First-principles data

Within MEAM (force field), tetragonal FeMn (P4/mmm, no. 123) (+2.4% uniaxial strain along [001]) (remark: without LO-TO splitting) is found to have a highest-frequency Γ mode without LO–TO splitting of 209 cm⁻¹.
Within PET-MAD-S 1.6 (machine-learned potential), In2Al4N3Sb3 (P3m1) (remark: doubtful: it includes the strain energy of another functional's geometry) is found to have an E_f of -0.32 eV atom⁻¹.
B2 AlPt (Pm-3m, no. 221) was studied in DFT-PBE (remark: without LO-TO splitting), where its highest-frequency Γ mode without LO–TO splitting equals 212 cm⁻¹.
Within DFT-PBE, InGaAl2N4 (Cm) (+1.6% biaxial strain in the (001) plane, other dimensions held) is found to have an average nearest-neighbour interatomic distance of 1.964 Å, a min. Al–1NN distance of 1.902 Å and a distance from aluminum to the furthest atom in its first coordination sphere of 2.007 Å.
rhombohedral HfPbLa2O6 (R-3, no. 148) was studied in DFT (LDA), where its hole effective mass (harmonic mean over directions) equals 0.898 mₑ.
Experimentally, PbZr0.5Ti0.5O3 (alloy) has a shear modulus of 30 GPa (ceramic, sample possibly porous). Within DFT-r2SCAN, tetragonal TiZrPb2O6 (P4mm, no. 99) is found to have a modulus of rigidity (Hill average) of 46.30 GPa, a Young's modulus (Voigt–Reuss–Hill average) of 121.5 GPa, a ΔE relative to R3m of -9.71 meV atom⁻¹, a polycrystalline Poisson's ratio ν (Hill average) of 0.312 and a longitudinal acoustic velocity (polycrystalline average) of 4.654 km s⁻¹.
trigonal ZnMgSe2 (P3m1, no. 156) (+0.8% biaxial strain in the (0001) plane) was studied in PET-OMAD-S+D3(BJ) (machine-learned potential), where its lowest zone-centre optic mode frequency (negative when imaginary) equals 43.09 cm⁻¹.
monoclinic InCuF4 (C2/m, no. 12) (-2.4% biaxial strain in the (001) plane) was studied in DFT-PBEsol (remark: without LO-TO splitting), where its highest-frequency Γ mode without LO–TO splitting equals 452 cm⁻¹.
rhombohedral Au2Ba3 (R-3, no. 148) (+2% biaxial strain in the (0001) plane) was studied in DFT-PBEsol, where its density of states within about 0.4 eV of the Fermi energy equals 0.846 states/eV per atom, its elastic strain energy equals 1.945 meV atom⁻¹ and its ⟨σ∥⟩ (tension positive) equals 0.435 GPa.
Within DFT-r2SCAN, orthorhombic Ru2BiKO6 (Imm2, no. 44) (-3% uniaxial strain along [001]) is found to have a density of states within about 0.2 eV of the Fermi energy of 0.273 states/eV per atom, a degree of spin polarisation around EF of -98.99 %, a max. atomic spin moment ms of 1.396 μ_B, an elastic strain energy of 5.872 meV atom⁻¹ and a σ_uniaxial (tensile > 0) of -5.062 GPa.
Within DFT-PBE, ScInAl2N4 (P2/m) (-1% biaxial strain in the (001) plane) is found to have an elastic strain energy of 3.468 meV atom⁻¹ and a ⟨σ∥⟩ (tension positive) of -5.247 GPa.
A two-dimensional (2D) nanosheet of VBiBr6 (+3% uniaxial strain along a shortest lattice vector) was studied in DFT-HSE06, where its max. atomic spin moment ms equals 1.925 μ_B.